Calculated properties

amorphous In-Ga-Zn-O (In:Ga:Zn = 2:1:1), O atom (bonded to 2 In and 2 Zn; 3.34 Å from the defect) at interstitial H (charge -1; as a hydroxyl; nearest metals In at 2.5 Å, In at 2.7 Å, Zn at 2.8 Å, Zn at 2.8 Å and In at 2.9 Å) by LAK on r2SCAN geometries (remark: such values missed their lab check; a learned potential made the glass; the structure isn't a minimum in HSE06; metals trap two of the electrons, and in HSE06 such forms are almost never as stable as charge +1; includes a lasting rearrangement of the glass) → NQCC C_Q for ¹⁷O 2.87 MHz
low-density a-InGaZnO4 model with ρ = 5.53 g·cm⁻³, In atom (bonded to 5 O; to 6 O without the defect; 2.43 Å from the defect) at an O vacancy holding two H (charge 0; as two H on metals; the missing O was bonded to 3 In and 1 Ga; nearest metals Ga at 1.9 Å, In at 2.3 Å, In at 2.4 Å, In at 2.8 Å and In at 3.6 Å) by DFT (r2SCAN) (remark: such values missed their lab check, which had only other elements; a learned potential made the glass; includes a lasting rearrangement of the glass) → indium-115 quadrupolar coupling C_Q -263 MHz, quadrupolar asymmetry 0.48
[1-210](30-34) symmetric tilt GB (tilt axis, then GB plane) in hcp Re by PBEsol + SOC + Landauer transport (remark: the same calculation in r2SCAN missed its lab check; may depend on the cell's size) → Sharvin-corrected specific resistance 1.31 fΩ m², average electron reflection coefficient 56.3 %, conductance per area from the Landauer formula 0.4294 ×10¹⁵ S/m²
orthorhombic Y3Ge5, r²SCAN geometry, a < c < b setting by r2SCAN + SOC → G/A (ballistic) across (001) 0.142 ×10¹⁵ S/m², G/A (ballistic) across (100) 0.205 ×10¹⁵ S/m², G/A (ballistic) across (010) 0.317 ×10¹⁵ S/m², G/A (ballistic) across (110) 0.223 ×10¹⁵ S/m², G/A (ballistic) across (101) 0.207 ×10¹⁵ S/m², G/A (ballistic) across (011) 0.240 ×10¹⁵ S/m²
CH adsorbed on Al/Sc-terminated Al3Sc(111) by r2SCAN+rVV10//rev-vdW-DF2 (remark: the same calculation in rev-vdW-DF2 missed its lab check) → formation energy w.r.t. CH4(g) + H2(g) 1.31 eV
SiC in P63mc, no. 186, (5,3) triple Shockley-type stacking fault on the (0001) plane, 4H polytype, Zhdanov symbol read in the direction of the Si-terminated face by DFT (r2SCAN) → dilatation normal to the fault plane -0.015 Å, change in electron potential energy across the fault in the direction of the cation face -0.258 eV
activated complex through which AlCl3 and SiH(CH3)3 exchange ligands in the gas phase to form AlHCl2 and SiCl(CH3)3, on the singlet potential energy surface by ωB97X-D3(BJ) → unsigned imaginary frequency ν_i 186 cm⁻¹, bond length d_Al–Si of the additional bond between the two reacting species 2.96 Å, Mayer bond order of the additional Al–Si bond between the two reactants 0.17, overall charge on the first reactant's atoms by Hirshfeld (stockholder) partitioning -0.16 e
gaseous RhBr4⁺, cation of: rhodium tetrabromide by ωB97M-V//ωB97X-D3(BJ) → spin multiplicity of the lowest electronic state 1
zincblende GeSi, Na substituting for Ge by hybrid DFT (HSE06) (remark: a further charge may be stable) → maximum stable charge state, q_max 0.00 e, lowest stable charge state q -2 e
clean (-111) face of HfO2 in the monoclinic phase, O atom (bonded to C, and to Hf of the surface; O-C 1.27 Å, O-surface Hf 2.19 Å) of intact adsorbed Mo(CO)6, adsorbed at a surface density of 0.76 × 10¹⁴ per cm² by r2SCAN ΔSCF on r2SCAN+rVV10 geometries (remark: its lab check passed, but had no case like this) → O 1s core-level binding energy (CLBE, from the surface's pre-adsorption vacuum level, aligned to one measured peak) 536.41 eV, ΔE_B(O 1s) relative to the substrate line 0.93 eV, ΔBE_initial(O 1s) vs. substrate peak 0.33 eV, final-state (screening) contribution to the O 1s binding energy shift from the substrate line 0.60 eV
an isolated pair of neutral B and Fe atoms, lowest electronic state found, relative to the separate atoms by scalar-relativistic Hartree-Fock (remark: not checked against measurements) → interaction energy ΔE_int at 1.4 Å 3.544 eV, interaction energy ΔE_int at 1.5 Å 2.251 eV
gas-phase fragmentation of the GeHF2Cl⁻ anion to H⁻ and neutral GeF2Cl by ωB97M-V//ωB97X-D3(BJ) (remark: not checked against measurements) → 0 K dissociation energy 3.72 eV
NiF2 adsorbed on Ni/Si-terminated NiSi(111) by RPBE//rev-vdW-DF2 (remark: the same calculation in rev-vdW-DF2 missed its lab check on binding energies; some starts fell apart, so it may be short-lived) → harmonic free energy of adsorption at 10 Pa and 200 °C -2.13 eV, harmonic free energy of adsorption at 10 Pa and 300 °C -1.87 eV, harmonic free energy of adsorption at 10 Pa and 400 °C -1.61 eV
Ga12NiLu4 in Im-3m, no. 229, after r2SCAN structural relaxation by hybrid DFT (HSE06) → v_F (Fermi-surface average) 7.80 ×10⁵ m/s
interfacial Cu in the Al(111)/Ti-TiN(111) coincidence interface (Ti-terminated TiN), 1 solute per 0.90 nm², 13:12 surface unit cell match, twist angle 16.1°, TiN strain -1.7% and -1.7% by DFT (r2SCAN) (remark: not checked against measurements; an idealized interface, with no sites tried inside the TiN) → energy change on moving the solute from a substitutional site in bulk Al to the most stable segregation site -0.18 eV
C_Ir in IrSi(011) (Si-terminated, site depth 0.8 Å), unit cell with b < a < c, C leaves the site during geometry optimization by BEEF-vdW on rescaled rev-vdW-DF2 geometries (remark: the same calculation in rev-vdW-DF2 missed its lab check on pure metals; reference state: a whole plane shifted sideways, so it may depend on the slab's size) → E_seg (vs. equivalent site 3.5 Å deep, negative when this site is preferred) -0.17 eV
gas-phase reaction CH3CHCCCH2 → CH2CHCCCH2 + H by ωB97M-V//PBE0-D3(BJ) → ΔH_r(T = 298 K) 323.7 kJ mol⁻¹
an O vacancy near the interface of amorphous Al2O3 on amorphous In3GaZn2O8, 2.6 Å into the amorphous In3GaZn2O8 from interface 1, total charge +2, reaction: among the atoms of H in the O vacancy + H on a nearby anion, a step that breaks In-H, Zn-H and O-H and forms In-H and O-H by hybrid DFT (HSE06) (remark: one path at one site in one model; not checked against measurements) → energy of the final state relative to the initial state 0.10 eV
direct dissociation of SiC* to adsorbed C and adsorbed Si over Rh(211) by RPBE//rev-vdW-DF2 (remark: not checked against measurements) → reaction energy at infinite separation of the adsorbed species -0.94 eV
wurtzite ZnO in P63mc, Cu on Zn's site next to N on O's site, charge 0, spin 1, about C1 symmetry, nucleus: O with 3 Zn at 1.96 to 1.97 Å and 1 Cu at 2.02 Å, 2.02 Å from the atom with the most spin, mean of 2 alike by hybrid DFT (HSE06) → p-orbital spin population in the atom's PAW sphere 0.045 electrons
bare W(110) surface, Ti atom (in Cl2Ti; bonded to 2 Cl, and to 4 W of the surface) of reacted TiCl4 (split into Cl2Ti (on W) and 2 × Cl (on W)), adsorbed at a surface density of 0.88 × 10¹⁴ per cm² by RPBE ΔSCF on r2SCAN+rVV10 geometries (remark: not checked against measurements; other products may be lower; less sure for a transition metal in a compound) → Ti 2p3/2 CLS relative to Ti coordinated to 4 Cl in an isolated TiCl4 molecule, with the pre-adsorption surface work function added -5.79 eV
monolayer H-terminated Si(110) (one H per top Si atom) after uptake of a further 9.6 H atoms per nm², reaction 1/2 H2(g) → H(surface), 1.25 nm^2 surface supercell by RPBE//r2SCAN+rVV10 (remark: r2SCAN+rVV10 missed its lab check on metals; a rebuilt layer, which a real surface needn't reach) → integral reaction energy at this coverage, averaged from zero coverage 0.12 eV, mean energy of reaction for raising the coverage from 6.4 per nm² to this value 0.20 eV
amorphous SiO2 with 1.4 free OH per nm², etch step (*O)3Si(OH) + HF(g) → (*O)3SiF + H2O(g) (HF replacing OH), at the Si that starts bonded to O at 1.62, O at 1.64, O at 1.64 and O at 1.66 Å, whose 1.62 Å bond breaks, 1.45 nm² cell by r2SCAN+rVV10 (remark: this method missed its lab check on barriers; one patch of a glass that a learned potential made; one site of one small amorphous model; other bonds change too; the surface is metastable, as it has a lower form) → ΔE‡ relative to the adsorbed reactants 1.01 eV, saddle-point energy relative to the separated-reactant asymptote 0.56 eV, reverse activation barrier with respect to the adsorbed final state 1.34 eV
Pd2Si in P-62m, no. 189, Si excess of 0.2 at.% by r2SCAN + transition-state theory with r2SCAN vibrations (remark: this method missed its lab check on diffusion in compounds; a lower path may exist; the crystal distorts easily, so it may depend on the cell) → E_a of Si net-transport diffusivity (not tracer) at 300 °C, ⊥ c 2.27 eV, ΔV* for Si diffusion ⊥ c (net transport, not tracer) 1.09 atomic volumes